{"compound": "Mo6Co", "space_group": "R-3m", "system": "at 1.5 gigapascals", "method": "HSE06", "DOS within ~0.2 eV of EF [states/eV per atom]": 0.526, "spin polarization near the Fermi level [%]": 5.22, "maximum spin magnetic moment on a single atom [μ_B]": 2.143}
{"compound": "Sr3Mg4Y", "space_group": "P4/mmm", "method": "PBEsol+SOC", "DOS within ~0.2 eV of EF [states/eV per atom]": 0.931}
{"compound": "ZrSnSe2Te2", "space_group": "P-3m1", "system": "on the lattice of ZrPtSe2Te2", "method": "LDA", "DOS within ~0.2 eV of EF [states/eV per atom]": 0.332}
{"compound": "Ga6In2N", "space_group": "Fm-3m", "method": "HSE06", "remark": "doubtful", "DOS within ~0.2 eV of EF [states/eV per atom]": 0.290}